We ran r²SCAN+rVV10 on a Re-for-Mn substitution in MnAgIn2Te4 (I-42m) (site fraction 1/4) and found that its density of states within about 0.4 eV of the Fermi level is 0.293 states/eV per atom, its spin polarisation near the Fermi level is -15.80 %, its net spin moment of the cell is 14.49 μB and its largest spin moment on one atom is 4.490 μB. When Al substituting for Zn (site 1 of 3) in RhPd4Zn5 (P4/mmm) (1 in 20) is calculated with PET-OMat-S (machine-learned potential), the substitution energy is -0.7 eV. When a (110) slab of Mn2ZnGa (Fm-3m) (thickness t = 6.2 Å) is calculated with HSE, the magnetic moment is 2.1 μB per atom. When a neutral Ga vacancy in InGa2AlAs4 (Amm2) (64-atom host supercell) is calculated with r²SCAN, the mean outward shift of the defect site's first shell of neighbours is -0.194 Å and the largest shift of a host atom is 0.426 Å.